{"compound": "amorphous SiO2 with 4.1 OH/nm²", "system": "reaction O-H* + SiH(NMe2)3 → O-Si(NMe2)3* + H2 (SiH(NMe2)3 = tris(dimethylamino)silane), 1.45 nm² cell, gas at 10 Pa", "method": "transition-state theory on optB88-vdW//r2SCAN+rVV10", "remark": "r2SCAN+rVV10 missed its lab check on sticking probabilities; one patch of a glass that a learned potential made; the slab has a lower form; with estimated vibrations", "log10 of the net rate per site in s⁻¹, ignoring competing reactions (150 °C)": -4.8, "log10 of the net rate per site in s⁻¹, ignoring competing reactions (250 °C)": -3.6, "log10 of the net rate per site in s⁻¹, ignoring competing reactions (350 °C)": -3.6, "log10 of the net rate per site in s⁻¹, ignoring competing reactions (450 °C)": -3.5}
{"compound": "amorphous Al2O3 with 7.2 OH/nm²", "system": "reaction C6H5S* + H2 → PhSH + H* at a full inhibitor layer of benzenethiol (bound by PhSH + OH* → C6H5S* + H2O; 2.7 per nm²), 1.11 nm² cell, gas at 10 Pa", "method": "transition-state theory on rev-vdW-DF2//r2SCAN+rVV10", "remark": "r2SCAN+rVV10 missed its lab check on layers' densities and losses; a higher saddle may lie on the way; includes a surface proton's move; one patch of a glass that a learned potential made; other bonds change too; the loss may only thin the layer; the reference surface relaxed to a lower form; the slab has a lower form", "log10 of the net rate per site in s⁻¹, ignoring competing reactions (150 °C)": -13.5, "log10 of the net rate per site in s⁻¹, ignoring competing reactions (250 °C)": -10.5, "log10 of the net rate per site in s⁻¹, ignoring competing reactions (350 °C)": -8.4, "log10 of the net rate per site in s⁻¹, ignoring competing reactions (450 °C)": -7.0}
{"compound": "bare tungsten(110)", "system": "reaction HfCp(OMe)3 → C8H13HfO3* + H* (by C-H scission; HfCp(OMe)3 = (cyclopentadienyl)trimethoxohafnium) at a full inhibitor layer of butanethiol (bound by BuSH → C4H9* + S* + ½ H2; 2.7 per nm²), less one molecule per cell,, 1.48 nm² cell, gas at 10 Pa", "method": "transition-state theory on rev-vdW-DF2//r2SCAN+rVV10", "remark": "not checked against measurements; assumes that the H is carried off; with estimated vibrations", "log10 of the net rate per site in s⁻¹, ignoring competing reactions (150 °C)": 4.1, "log10 of the net rate per site in s⁻¹, ignoring competing reactions (250 °C)": 2.5, "log10 of the net rate per site in s⁻¹, ignoring competing reactions (350 °C)": 0.9}
{"compound": "bare molybdenum(110)", "system": "reaction [C4H9S]* + SiH2(NEt2)2 → NEt2* + [C4H9S]SiH2(NEt2) (SiH2(NEt2)2 = bis(diethylamino)silane) at a full inhibitor layer of butanethiol (bound by BuSH → C4H9S* + ½ H2; 5.9 per nm²), 1.54 nm² cell, gas at 10 Pa", "method": "transition-state theory on r2SCAN+rVV10", "remark": "not checked against measurements; a structure isn't fully relaxed; from a constrained structure, not a true saddle; the final products' energy is unknown; with estimated vibrations", "log10 of the net rate per site in s⁻¹, ignoring competing reactions (150 °C)": -85.8, "log10 of the net rate per site in s⁻¹, ignoring competing reactions (250 °C)": -70.1, "log10 of the net rate per site in s⁻¹, ignoring competing reactions (350 °C)": -59.3}
{"compound": "amorphous HfO2 with 6.7 OH/nm²", "system": "reaction O-H* + RuCpEt(CO)2 → O-RuEt(CO)2* + CpH (RuCpEt(CO)2 = dicarbonyl(cyclopentadienyl)(ethyl)ruthenium), 1.19 nm² cell, gas at 10 Pa", "method": "transition-state theory on HSE06-D3(BJ)//r2SCAN+rVV10", "remark": "r2SCAN+rVV10 missed its lab check on sticking probabilities; a higher saddle may lie on the way; one patch of a glass that a learned potential made", "log10 of the net rate per site in s⁻¹, ignoring competing reactions (150 °C)": -6.2, "log10 of the net rate per site in s⁻¹, ignoring competing reactions (250 °C)": -5.3, "log10 of the net rate per site in s⁻¹, ignoring competing reactions (350 °C)": -4.7, "log10 of the net rate per site in s⁻¹, ignoring competing reactions (450 °C)": -4.3}
{"compound": "bare ruthenium(0001)", "system": "reaction HfI4 → HfI4* (between the inhibitors) at a full inhibitor layer of ethanol (bound by EtOH → C2H5O* + ½ H2; 5.7 per nm²), less one molecule per cell,, 1.57 nm² cell, gas at 10 Pa", "method": "transition-state theory on rev-vdW-DF2//r2SCAN+rVV10", "remark": "not checked against measurements; from a constrained structure, not a true saddle; the inhibitors move aside, over an unknown barrier; the top may be a constrained point on the way into the layer; with estimated vibrations", "log10 of the net rate per site in s⁻¹, ignoring competing reactions (150 °C)": 1.0, "log10 of the net rate per site in s⁻¹, ignoring competing reactions (250 °C)": 0.4, "log10 of the net rate per site in s⁻¹, ignoring competing reactions (350 °C)": 0.0}
{"compound": "a-Si3N4 with an areal density of 4.3 per nm² for NH2 and 4.3 per nm² for NH", "system": "reaction N-H* + Hf(MeCp)2Me(OMe) → N-Hf(MeCp)2(OMe)* + CH4 (Hf(MeCp)2Me(OMe) = methoxo(methyl)bis(methylcyclopentadienyl)hafnium) at a full inhibitor layer of acetylacetone (enol) (bound by Hacac + NH2* → C5H7O2* + NH3; 3.4 per nm²), 1.16 nm² cell, gas at 10 Pa", "method": "transition-state theory on optB88-vdW//r2SCAN+rVV10", "remark": "not checked against measurements; from a constrained structure, not a true saddle; its edge-sharing tetrahedra may be unusually reactive; one patch of a glass that a learned potential made; the final products' energy is unknown; the slab has a lower form; with estimated vibrations", "log10 of the net rate per site in s⁻¹, ignoring competing reactions (150 °C)": -85.4, "log10 of the net rate per site in s⁻¹, ignoring competing reactions (250 °C)": -70.0, "log10 of the net rate per site in s⁻¹, ignoring competing reactions (350 °C)": -59.5}
{"compound": "amorphous Ta2O5 with 4.7 OH/nm²", "system": "reaction Ru(tmm)(CO)3 → Ru(tmm)(CO)2* + CO (Ru(tmm)(CO)3 = tricarbonyl(trimethylenemethane)ruthenium) at a full inhibitor layer of acetic acid (bound by AcOH + OH* → C2H3O2* + H2O; 3.9 per nm²), 1.27 nm² cell, gas at 10 Pa", "method": "transition-state theory on ωB97M-V//r2SCAN+rVV10", "remark": "not checked against measurements; an unconfirmed saddle; one patch of a glass that a learned potential made; the reference layer relaxed to a lower form; the separated products may be too high; the slab has a lower form; with estimated vibrations", "log10 of the net rate per site in s⁻¹, ignoring competing reactions (150 °C)": -8.4, "log10 of the net rate per site in s⁻¹, ignoring competing reactions (250 °C)": -6.9, "log10 of the net rate per site in s⁻¹, ignoring competing reactions (350 °C)": -5.8}
{"compound": "bare copper(111)", "system": "reaction Si(nBu)(OH)3 → Si(nBu)(OH)2* + OH* (Si(nBu)(OH)3 = butyltrihydroxysilane), 0.88 nm² cell, gas at 10 Pa", "method": "transition-state theory on rev-vdW-DF2//r2SCAN+rVV10", "remark": "this method missed its lab check on sticking probabilities; crowded by its periodic images; the product can fall back, so it assumes a further step that takes 1 s; with estimated vibrations", "log10 of the net rate per site in s⁻¹, ignoring competing reactions (150 °C)": -16.5, "log10 of the net rate per site in s⁻¹, ignoring competing reactions (250 °C)": -16.2, "log10 of the net rate per site in s⁻¹, ignoring competing reactions (350 °C)": -16.0, "log10 of the net rate per site in s⁻¹, ignoring competing reactions (450 °C)": -15.8}
{"compound": "bare (100) face of TiN", "system": "reaction Zr(NMe2)4 → C8H23N4Zr* + H* (by C-H scission, on the surface's metal atoms; Zr(NMe2)4 = tetrakis(dimethylamido)zirconium) at a full inhibitor layer of butanethiol (bound by BuSH → C4H9S* + ½ H2; 5.6 per nm²), 1.78 nm² cell, gas at 10 Pa", "method": "transition-state theory on r2SCAN+rVV10", "remark": "not checked against measurements; from a constrained structure, not a true saddle; the final products' energy is unknown; the inhibitors move aside, over an unknown barrier; the reference layer relaxed to a lower form; with estimated vibrations", "log10 of the net rate per site in s⁻¹, ignoring competing reactions (150 °C)": -56.9, "log10 of the net rate per site in s⁻¹, ignoring competing reactions (250 °C)": -47.5, "log10 of the net rate per site in s⁻¹, ignoring competing reactions (350 °C)": -41.1}
{"compound": "amorphous WO3 with 4.1 OH/nm² (model of the native oxide on W)", "system": "reaction [C4H9S]* + MoO2Cl2 → Cl* + [C4H9S]MoO2Cl at a full inhibitor layer of butanethiol (bound by BuSH + OH* → C4H9S* + H2O; 4.1 per nm²), 1.46 nm² cell, gas at 10 Pa", "method": "transition-state theory on HSE06-D3(BJ)//r2SCAN+rVV10", "remark": "not checked against measurements; from a constrained structure, not a true saddle; one patch of a glass that a learned potential made; the separated products may be too high; with estimated vibrations", "log10 of the net rate per site in s⁻¹, ignoring competing reactions (250 °C)": -4.1, "log10 of the net rate per site in s⁻¹, ignoring competing reactions (400 °C)": -3.3, "log10 of the net rate per site in s⁻¹, ignoring competing reactions (550 °C)": -2.8}
{"compound": "a-MoO3 surface (4.1 OH nm⁻²) representing the native oxide of molybdenum", "system": "reaction [C6H5N]H* + Hf(NMe2)4 → [C6H5N]Hf(NMe2)3* + HNMe2 (Hf(NMe2)4 = tetrakis(dimethylamido)hafnium) at a full inhibitor layer of aniline (bound by aniline + OH* → C6H6N* + H2O; 2.7 per nm²), less one molecule per cell,, 1.46 nm² cell, gas at 10 Pa", "method": "transition-state theory on r2SCAN+rVV10", "remark": "not checked against measurements; a higher saddle may lie on the way; a structure isn't fully relaxed; from a constrained structure, not a true saddle; its electronic state is in doubt; one patch of a glass that a learned potential made; with estimated vibrations", "log10 of the net rate per site in s⁻¹, ignoring competing reactions (150 °C)": 0.8, "log10 of the net rate per site in s⁻¹, ignoring competing reactions (250 °C)": 3.0, "log10 of the net rate per site in s⁻¹, ignoring competing reactions (350 °C)": 2.4}
{"compound": "Si(100)-(2×1), with one H on each dimer atom", "system": "reaction Si-H* + Ru(chd)(CO)3 → Si-Ru(CO)3(chd·H)* (Ru(chd)(CO)3 = tricarbonyl(1,3-cyclohexadiene)ruthenium), 1.18 nm² cell, gas at 10 Pa", "method": "transition-state theory on ωB97M-V//r2SCAN+rVV10", "remark": "r2SCAN+rVV10 missed its lab check on sticking probabilities; the product can fall back, so it assumes a further step that takes 1 s; the saddle may be that of another motion; with estimated vibrations", "log10 of the net rate per site in s⁻¹, ignoring competing reactions (150 °C)": -11.7, "log10 of the net rate per site in s⁻¹, ignoring competing reactions (250 °C)": -10.4, "log10 of the net rate per site in s⁻¹, ignoring competing reactions (350 °C)": -10.8, "log10 of the net rate per site in s⁻¹, ignoring competing reactions (450 °C)": -11.2}